First-principles data

## SnZnRu<sub>4</sub>Ta<sub>2</sub> [No. 123], (112)-oriented surface
r²SCAN results
γ<sub>surf</sub>: 2.5 J/m²